DFT results

PBEsol ΔSCF on r2SCAN+rVV10 geometries run on Ru(0001) with a quarter monolayer of atomic oxygen adsorbed at hcp hollows in a (2×2) arrangement, surface Ru atom (bonded to 9 Ru, and to C of the adsorbate; 1.2 Å below the adsorbate-free surface's top heavy atom) beside the adsorbed product of the step RuCp2 → Ru(C5H5)* + C5H5*, at a coverage of 0.99/nm² (remark: its lab check passed, but had no case like this; the product may have lower forms) finished: Ru 3d5/2 XPS peak position on a Fermi-referenced binding-energy scale calibrated with one measured line = 279.69 eV, binding energy offset of the ruthenium 3d5/2 photoemission peak from the substrate's own peak = -0.30 eV
r2SCAN ΔSCF on r2SCAN+rVV10 geometries run on clean RuAl(110) surface, surface Ru atom (bonded to 6 Al and 4 Ru, and to Cl of the adsorbate; 0.2 Å above the adsorbate-free surface's top heavy atom; one of 4 alike) beside intact adsorbed WCl5, at a coverage of 1.00/nm² (remark: its lab check passed, but had no case like this; its calibration, in a metal, may not carry over; at best metastable, as a reacted form is lower; may include a change of magnetic state) finished: Ru 3d5/2 XPS peak position on a Fermi-referenced binding-energy scale calibrated with one measured line = 279.06 eV